First-principles data

rev-vdW-DF2 predicts that H at a subsurface interstitial site of Al-terminated NiAl(100) (the most weakly bound atom of an adsorbed layer of 10.6 H atoms/nm² (7 per cell), with the others left on the surface, most stable site up to 2.15 Å deep) has a H z-coordinate relative to the top atoms of the clean slab (positive towards vacuum) of -0.41 angstrom, a H–Ni nearest-neighbour distance of 1.64 angstrom, a H–Al nearest-neighbour distance of 1.83 angstrom, a d(H–H) to the nearest other atom of the adlayer of 2.66 angstrom and a partial charge on H from Bader analysis of -0.64 e.
rev-vdW-DF2 predicts that H_Cu in Cu(110) (site depth 2.5 Å) (H sits at the side of the vacancy, whose formation is included) has a H z-coordinate relative to the top atoms of the clean slab (positive towards vacuum) of -3.62 angstrom, an off-site displacement of H of 1.64 angstrom, a H–Cu nearest-neighbour distance of 1.80 angstrom, a partial charge on H from Bader analysis of -0.20 e and a maximum atomic displacement d$_{max}$ in the host of 0.21 angstrom.